First-principles data

MoSbBi (space group I4/mmm), at 1 GPa / r2SCAN+D3(BJ) (remark: without LO-TO splitting) / top optical phonon 254 cm⁻¹
Hf3GeO8 (space group Pmmm) / r2SCAN / density 8.611 g/cm³ / mean distance to the nearest neighbour 2.011 Å / lattice constant a 3.143 Å / lattice constant b 6.680 Å / lattice constant c 6.761 Å / mean distance from the Hf site to its 6 nearest neighbours 2.071 Å